| Formula | Space group | Case | Functional | Remark | Result |
|---|---|---|---|---|---|
| Fe3Ga2Si4 | Cmcm | - | DFT-LDA | - | density of states within about 0.4 eV of the Fermi level 0.354 states/eV per atom |
| BeHgZnS3 | Imm2, orthorhombic | (100) surface plane, 7.4 Å thick | PET-OMAD-S (machine-learned potential) | - | surface energy 0.40 J/m2 |
| Rb7Au5O2 | Immm, orthorhombic | - | r2SCAN meta-GGA | doubtful: a label or description may not fit the structure that was computed | calculated widest gap near the Fermi level 0.289 eV; calculated gap between filled and empty levels 0.289 eV |
| La5Sn3O | P63/mcm, hexagonal | Si substitutional on Sn (Si_Sn), substituted fraction x = 1/12 | DFT (PBEsol) | - | density of states within about 0.4 eV of the Fermi level 0.705 states/eV per atom |
| Ta2PtAl3 | R-3m, rhombohedral | neutral Pt on the Al site (Pt_Al), pure-element reservoirs, 24-atom supercell | rev-vdW-DF2 | doubtful: it includes the strain energy of another functional's geometry | defect formation energy -0.11 eV |
| TiMo2Ga2 | P4/mbm | - | MACE-MPA-0 (machine-learned potential) | - | volume 15.4 Å³/atom |
| ScAg2Zn | P4mm, tetragonal | - | DFT (PBEsol) | without LO-TO splitting | top optical phonon 201 cm-1 |
| ordered Mg2.5Zn0.5Ag2 | P4/mmm, tetragonal | - | r2SCAN meta-GGA | - | lattice constant a 3.336 Å; lattice constant c 16.09 Å |